First-principles data

- cubic BAs (F-43m), neutral B-on-As antisite, 54-atom cell, B-rich: DFT-PBEsol (remark: doubtful) formation enthalpy 2.29 eV
- Rb₄STe (R-3m), neutral vacant sulfur site, 24-atom cell, from the pure elements: DFT (r2SCAN) formation enthalpy 4.15 eV